Computed values

| Formula | Symmetry | System | Functional | Remark | Result |
|---|---|---|---|---|---|
| a Ga vacancy with added H near the interface of amorphous Al2O3 on amorphous InGa3Zn2O8 | - | 2.2 Å into the amorphous InGa3Zn2O8 from interface 1 | HSE06 | one site in one model; this method missed its lab check | a_iso (17O, atom with the most spin, q = +2) -41.7 MHz |
| aqueous cleavage of the Si-O bond of Si(C2H5)(OH)2-OSiH3 (a cluster model of a low-k film or a silane's monolayer) by HF | - | 3 extra explicit H2O, [etchant] = 1 M, associative pathway | PBE0-D3(BJ)/SMD//B3LYP-D4 | this method missed its lab check | overall free-energy barrier ΔG‡ (25 °C, largest climb from the reactants or any earlier minimum) 69.1 kJ/mol; log10 of the Eyring rate constant per bond (s⁻¹) at 25 °C and 1 M etchant 0.7 |
| non-crystalline Al₂O₃ with 7.2 surface OH groups per square nanometer | - | reaction C6H5S* + H2 → PhSH + H* at a full inhibitor layer of benzenethiol (bound by PhSH + OH* → C6H5S* + H2O; 2.7 per nm²), supercell area 1.11 nm², p_gas = 10 Pa | transition-state theory on ωB97M-V//r2SCAN+rVV10 | r2SCAN+rVV10 missed its lab check on layers' densities and losses; a higher saddle may lie on the way; includes a surface proton's move; one patch of a glass that a learned potential made; other bonds change too; the reference surface relaxed to a lower form; the slab has a lower form | Arrhenius activation energy for reaction from the adsorbed state (250 °C) 1.45 eV; decadic logarithm of the rate coefficient in s⁻¹ for reaction out of the adsorbed state at 250 °C -2.9 |
| NH2 adsorbed on Si0.5Ge0.5(100)-(2×1), with one Cl on each dimer atom | - | coverage 0.82 per nm², intact | r2SCAN+rVV10 | distant slab atoms move, so it may depend on the cell's size; one random arrangement of the alloy; at best metastable, as a reacted form is lower in r2SCAN+rVV10; a bond of the surface opens | surface deformation energy 1.44 eV; adsorbate distortion energy 0.02 eV; adsorbate-surface interaction energy E_int at the adsorbed geometry -3.54 eV; Ec^nl contribution to E_ads -0.18 eV; change in zero-point energy upon adsorption 0.20 eV; highest harmonic vibrational frequency of the adsorbate 3500 cm-1 |
| adsorbed tin cluster of 3 atoms on clean TiN(100) | - | most stable cluster geometry obtained, surface reaction not included | PBEsol | the same calculation in r2SCAN+rVV10 missed its lab check; the program warned about an electronic state | per-atom atomization energy of the supported cluster, to free atoms and the bare surface 3.26 eV |
| amorphous In-Ga-Zn oxide (In:Ga:Zn = 1:4:1) | - | O atom (neighbours Ga at 1.82 Å (which has 4 O), Ga at 1.85 Å (4 O), Zn at 1.90 Å (3 O); 2.76 Å from the defect) at an O vacancy holding two H (charge +1; as H2; the missing O was bonded to 1 In and 2 Ga; nearest metals Ga at 2.1 Å, In at 2.5 Å, Ga at 2.6 Å, Ga at 2.9 Å and Ga at 3.4 Å) | HSE06 on r2SCAN geometries | a learned potential made the glass; this form is never the stable one in HSE06 | s-orbital spin population in the atom's PAW sphere 0.003 electrons; p contribution to the atom's net spin in its projector augmented-wave (PAW) sphere 0.042 electrons |
| H-covered Ge(100) at 12.5 H atoms/nm², starting from the clean p(2×2) buckled-dimer surface | - | reaction H(g) → H(surface), A = 1.28 nm² per surface cell | r2SCAN+rVV10 | this method missed its lab check on metals; a rebuilt layer, which a real surface needn't reach | mean differential reaction energy over the range from zero to this coverage -2.63 eV |
| Li1 O3 Ta1 | R3c | LiNbO₃-type crystal, [0001] compressive loading, cell otherwise free to relax | r2SCAN | - | strain perpendicular to both the compression axis and [21̄1̄0] at 0.8% axial shortening 0.3 %; strain perpendicular to both the compression axis and [21̄1̄0] at 2% axial shortening 0.6 %; strain perpendicular to both the compression axis and [21̄1̄0] at 4% axial shortening 1.2 %; strain perpendicular to both the compression axis and [21̄1̄0] at 6% axial shortening 1.9 %; strain perpendicular to both the compression axis and [21̄1̄0] at 8% axial shortening 2.6 %; strain perpendicular to both the compression axis and [21̄1̄0] at 10% axial shortening 3.3 % |